We ran GGA-PBEsol on the (110) surface of TiVAl2 in P4/mmm, no. 123 (9.6 Å film) and found that its E_vac − EF is 4.20 eV.

When the (001) surface of Sc2TiMnSi2 in P-4m2 (14.1 Å film) is calculated with GGA-PBEsol, the E_vac − EF is 2.94 eV.

We ran GGA-PBEsol on the (100) surface of Sc2MnRh3 in Cmmm, no. 65 (8.7 Å film) and found that its E_vac − EF is 4.18 eV.

We ran GGA-PBEsol on the (110) surface of Pd2AgSb in Fm-3m (11.4 Å film) and found that its E_vac − EF is 4.77 eV.